{"formula": "Mn", "sg": "Im-3m", "xc": "DFT-r2SCAN", "reflectance (450 nm) [%]": 30, "reflectance (550 nm) [%]": 36, "reflectance (633 nm) [%]": 33, "reflectance (650 nm) [%]": 32}
{"formula": "Hf2RhAl3", "sg": "P63/mmc", "xc": "DFT-r2SCAN", "reflectance (450 nm) [%]": 45, "reflectance (550 nm) [%]": 51, "reflectance (633 nm) [%]": 53, "reflectance (650 nm) [%]": 53}
{"formula": "Ta2FeGa3", "sg": "P63/mmc", "xc": "DFT-r2SCAN", "reflectance (450 nm) [%]": 49, "reflectance (550 nm) [%]": 49, "reflectance (633 nm) [%]": 50, "reflectance (650 nm) [%]": 50}
{"formula": "V3CP", "sg": "Cmcm", "xc": "DFT-r2SCAN", "reflectance (450 nm) [%]": 50, "reflectance (550 nm) [%]": 58, "reflectance (633 nm) [%]": 59, "reflectance (650 nm) [%]": 60}